{"formula": "H adatom on Pt-precovered (7.6 per nm²), Si-terminated PtSi(011) (axes b < a < c)", "case": "surface cell area 1.58 nm²", "xc": "rev-vdW-DF2", "remark": "the surface itself rearranges; the layer rearranges into a lower form than its reference", "shortest H-Pt distance (adsorbate H, surface Pt) [Å]": 1.59}